Relaxed structures from a DFT study of an adlayer of Cp on Al-terminated NiAl(100)

They can include metastable forms and reference structures, such as a clean host or a free molecule. Learned potentials proposed many of the starting structures, and made any amorphous part.

A slab (Al48C5H5Ni36), relaxed in rev-vdW-DF2 with the first 48 atoms held:
94
Lattice="10.3862 0 0 -3.9947 9.5872 0 0 0 27.5" pbc="T T F"
Al 1.997 0.4 6
Al 5.992 1.198 6
Al -0.399 1.997 6
Al 3.595 2.796 6
Al 7.59 3.595 6
Al 1.198 4.394 6
Al 5.193 5.193 6
Al -1.198 5.992 6
Al 2.796 6.791 6
Al 6.791 7.59 6
Al 0.399 8.389 6
Al 4.394 9.188 6
Ni 0 0 7.44
Ni 3.995 0.799 7.44
Ni 7.989 1.598 7.44
Ni 1.598 2.397 7.44
Ni 5.593 3.196 7.44
Ni -0.799 3.995 7.44
Ni 3.196 4.794 7.44
Ni 7.19 5.593 7.44
Ni 0.799 6.392 7.44
Ni 4.794 7.19 7.44
Ni -1.598 7.989 7.44
Ni 2.397 8.788 7.44
Al 1.997 0.4 8.881
Al 5.992 1.198 8.881
Al -0.399 1.997 8.881
Al 3.595 2.796 8.881
Al 7.59 3.595 8.881
Al 1.198 4.394 8.881
Al 5.193 5.193 8.881
Al -1.198 5.992 8.881
Al 2.796 6.791 8.881
Al 6.791 7.59 8.881
Al 0.399 8.389 8.881
Al 4.394 9.188 8.881
Ni 0 0 10.321
Ni 3.995 0.799 10.321
Ni 7.989 1.598 10.321
Ni 1.598 2.397 10.321
Ni 5.593 3.196 10.321
Ni -0.799 3.995 10.321
Ni 3.196 4.794 10.321
Ni 7.19 5.593 10.321
Ni 0.799 6.392 10.321
Ni 4.794 7.19 10.321
Ni -1.598 7.989 10.321
Ni 2.397 8.788 10.321
Al 1.992 0.396 11.78
Al 5.982 1.202 11.767
Al -0.415 1.98 11.753
Al 3.593 2.803 11.778
Al 7.576 3.578 11.752
Al 1.207 4.416 11.752
Al 5.192 5.184 11.782
Al -1.186 6.013 11.754
Al 2.806 6.782 11.772
Al 6.8 7.594 11.783
Al 0.392 8.396 11.776
Al 4.411 9.18 11.757
Ni -0.808 3.995 13.14
Ni 1.547 2.43 13.169
Ni 7.234 5.568 13.173
Ni 0.817 6.437 13.245
Ni 2.413 8.789 13.166
Ni 4.004 0.785 13.268
Ni 7.959 1.564 13.251
Ni 5.589 3.161 13.281
Ni 3.193 4.811 13.293
Ni 4.789 7.184 13.285
Ni -1.568 8.007 13.3
Ni 6.386 9.583 13.291
Al 1.979 0.456 14.617
Al -0.422 2.033 14.585
Al 3.535 2.798 14.604
Al 7.621 3.598 14.586
Al 1.149 4.399 14.578
Al 5.246 5.17 14.612
Al -1.18 5.958 14.59
Al 6.822 7.545 14.608
Al 4.389 9.18 14.619
Al 5.977 1.194 14.681
Al 2.787 6.786 14.683
Al 0.4 8.391 14.731
C 1.344 8.578 16.525
C 6.038 0.398 16.57
C 2.523 7.54 16.575
C 7.456 0.108 16.888
C 3.724 8.343 16.894
H 8.185 0.873 17.169
H 4.687 7.909 17.176
H 5.581 1.113 17.274
H 2.368 6.703 17.274
H 0.68 8.448 17.396

A slab (Al48C5H5Ni36), relaxed in rev-vdW-DF2 with the first 48 atoms held:
94
Lattice="10.3862 0 0 -3.9947 9.5872 0 0 0 27.5" pbc="T T F"
Al 1.997 0.4 6
Al 5.992 1.198 6
Al -0.399 1.997 6
Al 3.595 2.796 6
Al 7.59 3.595 6
Al 1.198 4.394 6
Al 5.193 5.193 6
Al -1.198 5.992 6
Al 2.796 6.791 6
Al 6.791 7.59 6
Al 0.399 8.389 6
Al 4.394 9.188 6
Ni 0 0 7.44
Ni 3.995 0.799 7.44
Ni 7.989 1.598 7.44
Ni 1.598 2.397 7.44
Ni 5.593 3.196 7.44
Ni -0.799 3.995 7.44
Ni 3.196 4.794 7.44
Ni 7.19 5.593 7.44
Ni 0.799 6.392 7.44
Ni 4.794 7.19 7.44
Ni -1.598 7.989 7.44
Ni 2.397 8.788 7.44
Al 1.997 0.4 8.881
Al 5.992 1.198 8.881
Al -0.399 1.997 8.881
Al 3.595 2.796 8.881
Al 7.59 3.595 8.881
Al 1.198 4.394 8.881
Al 5.193 5.193 8.881
Al -1.198 5.992 8.881
Al 2.796 6.791 8.881
Al 6.791 7.59 8.881
Al 0.399 8.389 8.881
Al 4.394 9.188 8.881
Ni 0 0 10.321
Ni 3.995 0.799 10.321
Ni 7.989 1.598 10.321
Ni 1.598 2.397 10.321
Ni 5.593 3.196 10.321
Ni -0.799 3.995 10.321
Ni 3.196 4.794 10.321
Ni 7.19 5.593 10.321
Ni 0.799 6.392 10.321
Ni 4.794 7.19 10.321
Ni -1.598 7.989 10.321
Ni 2.397 8.788 10.321
Al 1.983 0.379 11.755
Al 6.002 1.22 11.754
Al -0.4 1.987 11.782
Al 3.606 2.816 11.753
Al 7.603 3.582 11.757
Al 1.207 4.398 11.781
Al 5.185 5.201 11.766
Al -1.187 5.986 11.773
Al 2.788 6.791 11.778
Al 6.782 7.594 11.777
Al 0.382 8.372 11.753
Al 4.395 9.194 11.78
Ni 3.991 0.806 13.141
Ni 1.637 2.365 13.171
Ni 7.193 5.576 13.166
Ni -1.633 7.952 13.248
Ni 2.346 8.823 13.168
Ni 7.992 1.605 13.291
Ni 5.613 3.238 13.254
Ni -0.795 4 13.282
Ni 3.224 4.811 13.28
Ni 0.779 6.385 13.294
Ni 4.808 7.189 13.267
Ni 6.387 9.553 13.302
Al 2.036 0.395 14.589
Al 5.951 1.205 14.585
Al -0.345 1.986 14.608
Al 3.603 2.767 14.586
Al 7.597 3.603 14.619
Al 1.239 4.352 14.613
Al 2.77 6.846 14.603
Al 0.375 8.431 14.579
Al 4.334 9.183 14.618
Al 5.188 5.211 14.678
Al -1.199 5.998 14.687
Al 6.789 7.588 14.732
C 6.976 6.642 16.526
C 5.926 5.476 16.578
C -2.009 5.926 16.568
C 6.709 4.268 16.904
C 8.066 4.505 16.876
H 6.261 3.31 17.181
H -1.567 3.767 17.164
H 5.077 5.641 17.261
H -1.301 6.366 17.288
H 6.858 7.308 17.397

A slab (Al48C10H10Ni36), relaxed in rev-vdW-DF2 with the first 48 atoms held:
104
Lattice="10.3862 0 0 -3.9947 9.5872 0 0 0 27.5" pbc="T T F"
Al 1.997 0.4 6
Al 5.992 1.198 6
Al -0.399 1.997 6
Al 3.595 2.796 6
Al 7.59 3.595 6
Al 1.198 4.394 6
Al 5.193 5.193 6
Al -1.198 5.992 6
Al 2.796 6.791 6
Al 6.791 7.59 6
Al 0.399 8.389 6
Al 4.394 9.188 6
Ni 0 0 7.44
Ni 3.995 0.799 7.44
Ni 7.989 1.598 7.44
Ni 1.598 2.397 7.44
Ni 5.593 3.196 7.44
Ni -0.799 3.995 7.44
Ni 3.196 4.794 7.44
Ni 7.19 5.593 7.44
Ni 0.799 6.392 7.44
Ni 4.794 7.19 7.44
Ni -1.598 7.989 7.44
Ni 2.397 8.788 7.44
Al 1.997 0.4 8.881
Al 5.992 1.198 8.881
Al -0.399 1.997 8.881
Al 3.595 2.796 8.881
Al 7.59 3.595 8.881
Al 1.198 4.394 8.881
Al 5.193 5.193 8.881
Al -1.198 5.992 8.881
Al 2.796 6.791 8.881
Al 6.791 7.59 8.881
Al 0.399 8.389 8.881
Al 4.394 9.188 8.881
Ni 0 0 10.321
Ni 3.995 0.799 10.321
Ni 7.989 1.598 10.321
Ni 1.598 2.397 10.321
Ni 5.593 3.196 10.321
Ni -0.799 3.995 10.321
Ni 3.196 4.794 10.321
Ni 7.19 5.593 10.321
Ni 0.799 6.392 10.321
Ni 4.794 7.19 10.321
Ni -1.598 7.989 10.321
Ni 2.397 8.788 10.321
Al 1.997 0.412 11.749
Al 5.977 1.19 11.74
Al 1.186 4.383 11.749
Al 5.207 5.202 11.749
Al 2.802 6.802 11.748
Al -0.397 2.003 11.772
Al 3.592 2.775 11.755
Al 7.594 3.608 11.753
Al -1.199 5.982 11.759
Al 6.788 7.586 11.765
Al 0.413 8.394 11.751
Al 4.392 9.183 11.762
Ni 7.961 1.61 13.135
Ni 3.198 4.784 13.076
Ni -1.574 7.993 13.131
Ni 10.379 0.006 13.227
Ni 5.615 3.181 13.217
Ni -0.802 3.995 13.248
Ni 7.21 5.592 13.241
Ni 0.781 6.399 13.199
Ni 3.988 0.774 13.263
Ni 1.575 2.39 13.288
Ni 4.807 7.214 13.273
Ni 2.399 8.787 13.251
Al 1.993 0.372 14.581
Al 5.994 1.202 14.576
Al 3.595 2.84 14.56
Al 7.587 3.607 14.645
Al 1.243 4.425 14.569
Al 5.153 5.176 14.551
Al 2.803 6.726 14.554
Al 6.815 7.572 14.636
Al 0.42 8.355 14.639
Al 4.394 9.202 14.64
Al -0.419 2.011 14.684
Al -1.182 5.983 14.68
C 8.341 0.413 16.533
C 9.044 1.82 16.491
C -1.378 6.915 16.487
C -2.762 7.669 16.512
C 7.868 2.861 16.55
C -0.302 8.049 16.562
C 6.92 0.709 16.847
C -2.41 9.094 16.802
C 6.669 2.063 16.872
C -1.045 9.272 16.885
H 0.857 0.269 17.093
H 5.706 2.504 17.145
H 2.196 9.532 17.13
H 3.423 0.634 17.154
H 8.031 3.704 17.24
H 0.551 7.844 17.228
H 4.792 9.284 17.244
H 6.915 7.261 17.253
H -0.682 1.954 17.367
H -1.289 6.24 17.356

A slab (Al48C10H10Ni36), relaxed in rev-vdW-DF2 with the first 48 atoms held:
104
Lattice="10.3862 0 0 -3.9947 9.5872 0 0 0 27.5" pbc="T T F"
Al 1.997 0.4 6
Al 5.992 1.198 6
Al -0.399 1.997 6
Al 3.595 2.796 6
Al 7.59 3.595 6
Al 1.198 4.394 6
Al 5.193 5.193 6
Al -1.198 5.992 6
Al 2.796 6.791 6
Al 6.791 7.59 6
Al 0.399 8.389 6
Al 4.394 9.188 6
Ni 0 0 7.44
Ni 3.995 0.799 7.44
Ni 7.989 1.598 7.44
Ni 1.598 2.397 7.44
Ni 5.593 3.196 7.44
Ni -0.799 3.995 7.44
Ni 3.196 4.794 7.44
Ni 7.19 5.593 7.44
Ni 0.799 6.392 7.44
Ni 4.794 7.19 7.44
Ni -1.598 7.989 7.44
Ni 2.397 8.788 7.44
Al 1.997 0.4 8.881
Al 5.992 1.198 8.881
Al -0.399 1.997 8.881
Al 3.595 2.796 8.881
Al 7.59 3.595 8.881
Al 1.198 4.394 8.881
Al 5.193 5.193 8.881
Al -1.198 5.992 8.881
Al 2.796 6.791 8.881
Al 6.791 7.59 8.881
Al 0.399 8.389 8.881
Al 4.394 9.188 8.881
Ni 0 0 10.321
Ni 3.995 0.799 10.321
Ni 7.989 1.598 10.321
Ni 1.598 2.397 10.321
Ni 5.593 3.196 10.321
Ni -0.799 3.995 10.321
Ni 3.196 4.794 10.321
Ni 7.19 5.593 10.321
Ni 0.799 6.392 10.321
Ni 4.794 7.19 10.321
Ni -1.598 7.989 10.321
Ni 2.397 8.788 10.321
Al 5.996 1.205 11.748
Al 7.574 3.589 11.747
Al 1.203 4.401 11.748
Al -1.204 6.012 11.738
Al 2.797 6.774 11.747
Al 4.415 9.19 11.738
Al 1.996 0.398 11.776
Al -0.401 1.988 11.755
Al 3.595 2.796 11.771
Al 5.189 5.188 11.776
Al 6.794 7.595 11.781
Al 0.392 8.384 11.755
Ni -0.817 4.008 13.127
Ni 2.416 8.777 13.127
Ni 4.05 0.759 13.195
Ni 7.997 1.597 13.209
Ni 1.54 2.433 13.195
Ni 7.227 5.559 13.216
Ni 0.795 6.398 13.209
Ni 4.748 7.212 13.216
Ni 0.002 0.027 13.29
Ni 5.606 3.166 13.268
Ni 3.163 4.794 13.268
Ni -1.574 8.001 13.29
Al 2.031 0.45 14.588
Al 5.998 1.175 14.633
Al 3.572 2.761 14.569
Al 7.597 3.576 14.629
Al 1.174 4.391 14.634
Al 5.195 5.196 14.574
Al -1.187 5.979 14.578
Al 2.776 6.79 14.629
Al 6.776 7.568 14.575
Al 4.377 9.194 14.578
Al -0.406 2.014 14.681
Al 0.417 8.389 14.681
C 6.101 0.367 16.509
C -0.593 2.942 16.487
C 0.389 4.175 16.509
C 1.346 8.573 16.487
C 8.359 3.57 16.558
C 2.477 7.491 16.559
C 7.528 0.006 16.792
C -0.492 5.353 16.794
C -1.818 4.983 16.88
C 3.7 8.226 16.88
H 8.294 0.726 17.093
H -0.122 6.338 17.094
H 7.634 3.066 17.215
H 7.76 5.668 17.151
H 2.289 6.627 17.216
H 4.644 7.744 17.151
H 5.699 1.077 17.252
H 1.2 4.076 17.252
H -0.407 2.294 17.363
H 0.676 8.496 17.363

A slab (Al48C10H10Ni36), relaxed in rev-vdW-DF2 with the first 48 atoms held:
104
Lattice="10.3862 0 0 -3.9947 9.5872 0 0 0 27.5" pbc="T T F"
Al 1.997 0.4 6
Al 5.992 1.198 6
Al -0.399 1.997 6
Al 3.595 2.796 6
Al 7.59 3.595 6
Al 1.198 4.394 6
Al 5.193 5.193 6
Al -1.198 5.992 6
Al 2.796 6.791 6
Al 6.791 7.59 6
Al 0.399 8.389 6
Al 4.394 9.188 6
Ni 0 0 7.44
Ni 3.995 0.799 7.44
Ni 7.989 1.598 7.44
Ni 1.598 2.397 7.44
Ni 5.593 3.196 7.44
Ni -0.799 3.995 7.44
Ni 3.196 4.794 7.44
Ni 7.19 5.593 7.44
Ni 0.799 6.392 7.44
Ni 4.794 7.19 7.44
Ni -1.598 7.989 7.44
Ni 2.397 8.788 7.44
Al 1.997 0.4 8.881
Al 5.992 1.198 8.881
Al -0.399 1.997 8.881
Al 3.595 2.796 8.881
Al 7.59 3.595 8.881
Al 1.198 4.394 8.881
Al 5.193 5.193 8.881
Al -1.198 5.992 8.881
Al 2.796 6.791 8.881
Al 6.791 7.59 8.881
Al 0.399 8.389 8.881
Al 4.394 9.188 8.881
Ni 0 0 10.321
Ni 3.995 0.799 10.321
Ni 7.989 1.598 10.321
Ni 1.598 2.397 10.321
Ni 5.593 3.196 10.321
Ni -0.799 3.995 10.321
Ni 3.196 4.794 10.321
Ni 7.19 5.593 10.321
Ni 0.799 6.392 10.321
Ni 4.794 7.19 10.321
Ni -1.598 7.989 10.321
Ni 2.397 8.788 10.321
Al 1.985 0.389 11.749
Al 6.006 1.208 11.749
Al 3.601 2.808 11.749
Al -1.199 6.005 11.749
Al 2.781 6.783 11.74
Al -0.4 1.988 11.759
Al 7.587 3.592 11.765
Al 1.212 4.399 11.751
Al 5.191 5.189 11.763
Al 6.793 7.596 11.772
Al 0.397 8.368 11.755
Al 4.398 9.201 11.753
Ni 3.997 0.79 13.076
Ni -0.775 3.999 13.131
Ni 4.765 7.204 13.135
Ni 10.384 0.001 13.246
Ni 8.009 1.599 13.241
Ni 1.58 2.405 13.199
Ni 7.182 5.599 13.228
Ni 2.42 8.774 13.217
Ni 5.606 3.221 13.274
Ni 3.198 4.793 13.252
Ni 0.793 6.367 13.263
Ni -1.62 7.983 13.288
Al 2.042 0.431 14.569
Al 5.952 1.182 14.551
Al 3.602 2.732 14.554
Al 7.613 3.579 14.637
Al 1.219 4.361 14.639
Al 5.191 5.209 14.642
Al -1.203 5.965 14.581
Al 2.799 6.796 14.577
Al 0.399 8.434 14.56
Al 4.393 9.202 14.643
Al -0.383 1.99 14.68
Al 6.771 7.604 14.684
C -0.579 2.922 16.487
C 8.424 3.678 16.511
C 5.137 6.012 16.532
C 5.848 7.415 16.491
C 0.499 4.055 16.564
C 4.68 8.463 16.551
C -1.608 5.103 16.8
C 3.716 6.319 16.844
C -0.243 5.279 16.886
C 3.477 7.675 16.876
H 2.981 5.561 17.131
H -2.335 5.866 17.091
H 2.517 8.124 17.148
H 1.352 3.849 17.228
H 5.576 5.297 17.249
H 0.231 6.228 17.155
H 4.85 9.31 17.235
H 7.716 3.272 17.254
H -0.491 2.247 17.356
H 6.51 7.545 17.367

A slab (Al48C10H10Ni36), relaxed in rev-vdW-DF2 with the first 48 atoms held:
104
Lattice="10.3862 0 0 -3.9947 9.5872 0 0 0 27.5" pbc="T T F"
Al 1.997 0.4 6
Al 5.992 1.198 6
Al -0.399 1.997 6
Al 3.595 2.796 6
Al 7.59 3.595 6
Al 1.198 4.394 6
Al 5.193 5.193 6
Al -1.198 5.992 6
Al 2.796 6.791 6
Al 6.791 7.59 6
Al 0.399 8.389 6
Al 4.394 9.188 6
Ni 0 0 7.44
Ni 3.995 0.799 7.44
Ni 7.989 1.598 7.44
Ni 1.598 2.397 7.44
Ni 5.593 3.196 7.44
Ni -0.799 3.995 7.44
Ni 3.196 4.794 7.44
Ni 7.19 5.593 7.44
Ni 0.799 6.392 7.44
Ni 4.794 7.19 7.44
Ni -1.598 7.989 7.44
Ni 2.397 8.788 7.44
Al 1.997 0.4 8.881
Al 5.992 1.198 8.881
Al -0.399 1.997 8.881
Al 3.595 2.796 8.881
Al 7.59 3.595 8.881
Al 1.198 4.394 8.881
Al 5.193 5.193 8.881
Al -1.198 5.992 8.881
Al 2.796 6.791 8.881
Al 6.791 7.59 8.881
Al 0.399 8.389 8.881
Al 4.394 9.188 8.881
Ni 0 0 10.321
Ni 3.995 0.799 10.321
Ni 7.989 1.598 10.321
Ni 1.598 2.397 10.321
Ni 5.593 3.196 10.321
Ni -0.799 3.995 10.321
Ni 3.196 4.794 10.321
Ni 7.19 5.593 10.321
Ni 0.799 6.392 10.321
Ni 4.794 7.19 10.321
Ni -1.598 7.989 10.321
Ni 2.397 8.788 10.321
Al 1.985 0.388 11.749
Al 6.006 1.207 11.749
Al 3.601 2.807 11.748
Al -1.199 6.005 11.749
Al 2.782 6.782 11.74
Al -0.4 1.987 11.759
Al 7.587 3.591 11.765
Al 1.212 4.399 11.751
Al 5.191 5.188 11.762
Al 6.793 7.596 11.772
Al 0.396 8.368 11.755
Al 4.398 9.2 11.754
Ni 3.997 0.789 13.075
Ni -0.775 3.998 13.131
Ni 4.766 7.202 13.135
Ni 10.382 0 13.248
Ni 8.009 1.597 13.242
Ni 1.58 2.403 13.199
Ni 7.184 5.598 13.226
Ni 2.419 8.774 13.216
Ni 5.606 3.218 13.272
Ni 3.199 4.792 13.252
Ni 0.793 6.366 13.263
Ni -1.62 7.982 13.289
Al 2.042 0.43 14.569
Al 5.951 1.181 14.552
Al 3.603 2.731 14.554
Al 7.614 3.578 14.637
Al 1.219 4.359 14.638
Al 5.194 5.207 14.639
Al -1.203 5.964 14.582
Al 2.799 6.795 14.576
Al 0.399 8.433 14.561
Al 4.391 9.198 14.647
Al -0.383 1.988 14.68
Al 6.771 7.603 14.684
C -0.58 2.92 16.487
C 8.426 3.68 16.51
C 5.156 5.999 16.535
C 5.849 7.41 16.491
C 4.666 8.444 16.547
C 0.501 4.049 16.564
C -1.601 5.106 16.797
C -0.235 5.275 16.887
C 3.736 6.284 16.853
C 3.47 7.635 16.866
H 3.012 5.513 17.134
H -2.325 5.871 17.091
H 2.504 8.068 17.141
H 1.356 3.839 17.226
H 5.61 5.281 17.239
H 0.243 6.221 17.158
H 4.821 9.282 17.246
H 7.718 3.278 17.255
H -0.495 2.244 17.356
H 6.507 7.55 17.367

A slab (Al48C15H15Ni36), relaxed in rev-vdW-DF2 with the first 48 atoms held:
114
Lattice="10.3862 0 0 -3.9947 9.5872 0 0 0 27.5" pbc="T T F"
Al 1.997 0.4 6
Al 5.992 1.198 6
Al -0.399 1.997 6
Al 3.595 2.796 6
Al 7.59 3.595 6
Al 1.198 4.394 6
Al 5.193 5.193 6
Al -1.198 5.992 6
Al 2.796 6.791 6
Al 6.791 7.59 6
Al 0.399 8.389 6
Al 4.394 9.188 6
Ni 0 0 7.44
Ni 3.995 0.799 7.44
Ni 7.989 1.598 7.44
Ni 1.598 2.397 7.44
Ni 5.593 3.196 7.44
Ni -0.799 3.995 7.44
Ni 3.196 4.794 7.44
Ni 7.19 5.593 7.44
Ni 0.799 6.392 7.44
Ni 4.794 7.19 7.44
Ni -1.598 7.989 7.44
Ni 2.397 8.788 7.44
Al 1.997 0.4 8.881
Al 5.992 1.198 8.881
Al -0.399 1.997 8.881
Al 3.595 2.796 8.881
Al 7.59 3.595 8.881
Al 1.198 4.394 8.881
Al 5.193 5.193 8.881
Al -1.198 5.992 8.881
Al 2.796 6.791 8.881
Al 6.791 7.59 8.881
Al 0.399 8.389 8.881
Al 4.394 9.188 8.881
Ni 0 0 10.321
Ni 3.995 0.799 10.321
Ni 7.989 1.598 10.321
Ni 1.598 2.397 10.321
Ni 5.593 3.196 10.321
Ni -0.799 3.995 10.321
Ni 3.196 4.794 10.321
Ni 7.19 5.593 10.321
Ni 0.799 6.392 10.321
Ni 4.794 7.19 10.321
Ni -1.598 7.989 10.321
Ni 2.397 8.788 10.321
Al 1.992 0.391 11.738
Al 5.998 1.203 11.743
Al -0.401 1.991 11.739
Al 3.597 2.808 11.722
Al 7.58 3.593 11.725
Al 1.203 4.399 11.749
Al 5.194 5.187 11.746
Al -1.196 6.002 11.739
Al 2.785 6.787 11.723
Al 6.794 7.593 11.748
Al 4.397 9.197 11.738
Al 0.397 8.384 11.75
Ni 3.992 0.809 13.097
Ni -0.807 3.996 13.098
Ni 4.778 7.19 13.1
Ni 0.009 0.001 13.208
Ni 7.988 1.597 13.222
Ni 1.599 2.396 13.177
Ni 5.589 3.199 13.228
Ni 3.196 4.795 13.223
Ni 7.194 5.602 13.194
Ni 0.798 6.393 13.215
Ni -1.601 7.979 13.219
Ni 2.398 8.791 13.187
Al 3.586 2.772 14.527
Al 7.614 3.608 14.53
Al 2.805 6.805 14.532
Al 2.007 0.39 14.587
Al 5.986 1.185 14.597
Al -0.383 2.009 14.587
Al 1.193 4.389 14.629
Al 5.202 5.204 14.608
Al -1.186 5.985 14.596
Al 6.776 7.585 14.634
Al 0.399 8.403 14.632
Al 4.412 9.179 14.58
C 2.781 0.419 16.502
C 5.221 0.937 16.496
C -0.438 2.802 16.487
C 0.287 4.201 16.452
C -0.871 5.257 16.51
C 5.074 6.027 16.484
C 5.842 7.407 16.453
C 4.713 8.492 16.522
C 0.202 9.327 16.451
C 3.644 6.395 16.741
C 3.046 1.838 16.812
C 4.391 2.134 16.789
C 8.528 3.122 16.79
C 8.305 4.482 16.829
C 3.482 7.763 16.83
H 2.873 5.676 17.032
H 7.781 2.373 17.071
H 2.269 2.559 17.079
H 4.802 3.111 17.063
H 7.354 4.94 17.105
H 2.537 8.243 17.093
H 6.034 0.811 17.233
H -0.012 2.085 17.209
H -0.699 6.108 17.188
H 4.911 9.356 17.176
H -1.933 9.534 17.191
H 0.941 4.318 17.338
H 5.436 5.345 17.274
H 6.515 7.498 17.325
H 0.331 8.668 17.33

A slab (Al48C15H15Ni36), relaxed in rev-vdW-DF2 with the first 48 atoms held:
114
Lattice="10.3862 0 0 -3.9947 9.5872 0 0 0 27.5" pbc="T T F"
Al 1.997 0.4 6
Al 5.992 1.198 6
Al -0.399 1.997 6
Al 3.595 2.796 6
Al 7.59 3.595 6
Al 1.198 4.394 6
Al 5.193 5.193 6
Al -1.198 5.992 6
Al 2.796 6.791 6
Al 6.791 7.59 6
Al 0.399 8.389 6
Al 4.394 9.188 6
Ni 0 0 7.44
Ni 3.995 0.799 7.44
Ni 7.989 1.598 7.44
Ni 1.598 2.397 7.44
Ni 5.593 3.196 7.44
Ni -0.799 3.995 7.44
Ni 3.196 4.794 7.44
Ni 7.19 5.593 7.44
Ni 0.799 6.392 7.44
Ni 4.794 7.19 7.44
Ni -1.598 7.989 7.44
Ni 2.397 8.788 7.44
Al 1.997 0.4 8.881
Al 5.992 1.198 8.881
Al -0.399 1.997 8.881
Al 3.595 2.796 8.881
Al 7.59 3.595 8.881
Al 1.198 4.394 8.881
Al 5.193 5.193 8.881
Al -1.198 5.992 8.881
Al 2.796 6.791 8.881
Al 6.791 7.59 8.881
Al 0.399 8.389 8.881
Al 4.394 9.188 8.881
Ni 0 0 10.321
Ni 3.995 0.799 10.321
Ni 7.989 1.598 10.321
Ni 1.598 2.397 10.321
Ni 5.593 3.196 10.321
Ni -0.799 3.995 10.321
Ni 3.196 4.794 10.321
Ni 7.19 5.593 10.321
Ni 0.799 6.392 10.321
Ni 4.794 7.19 10.321
Ni -1.598 7.989 10.321
Ni 2.397 8.788 10.321
Al 1.997 0.395 11.748
Al 5.992 1.208 11.726
Al -0.405 1.991 11.738
Al 3.603 2.797 11.746
Al 7.589 3.586 11.742
Al 1.2 4.406 11.723
Al 5.184 5.186 11.722
Al 2.795 6.784 11.749
Al 6.798 7.597 11.739
Al 0.393 8.383 11.74
Al 4.402 9.192 11.738
Al -1.193 5.997 11.75
Ni 1.597 2.411 13.099
Ni 7.183 5.589 13.097
Ni 2.397 8.795 13.098
Ni 3.988 0.791 13.193
Ni 7.992 1.597 13.223
Ni 5.592 3.198 13.231
Ni -0.799 3.992 13.184
Ni 3.196 4.79 13.225
Ni 0.799 6.393 13.217
Ni 4.797 7.188 13.174
Ni -1.587 7.997 13.221
Ni -3.988 9.578 13.209
Al 5.992 1.169 14.53
Al 1.189 4.38 14.53
Al 5.215 5.212 14.527
Al 1.998 0.414 14.637
Al -0.381 1.984 14.582
Al 3.592 2.781 14.608
Al 7.605 3.605 14.595
Al -1.208 5.988 14.632
Al 2.801 6.796 14.629
Al 6.805 7.582 14.589
Al 0.415 8.382 14.6
Al 4.396 9.165 14.583
C 1.804 1.348 16.454
C 0.374 1.991 16.516
C 2.796 2.575 16.49
C 7.564 4.398 16.502
C -2.134 5.813 16.451
C 7.064 6.842 16.497
C 2.632 7.703 16.452
C 1.221 8.39 16.505
C 3.663 8.893 16.491
C 5.493 0.219 16.817
C 6.841 0.503 16.804
C 0.594 3.41 16.821
C 1.926 3.76 16.754
C 6.141 4.678 16.805
C 5.865 6.027 16.802
H 2.308 4.746 17.035
H 4.719 0.935 17.097
H 7.265 1.474 17.076
H 5.411 3.908 17.072
H -0.202 4.111 17.082
H 4.894 6.449 17.072
H -0.343 1.491 17.188
H 8.014 3.695 17.223
H -3.176 7.678 17.2
H 0.505 7.922 17.2
H 4.5 8.758 17.197
H 1.966 0.69 17.327
H 3.572 2.491 17.27
H -1.478 5.961 17.329
H 2.762 7.053 17.338
